Calculated properties

According to LDA, YSI in Pmmn, orthorhombic has a calculated band gap of 2.51 eV.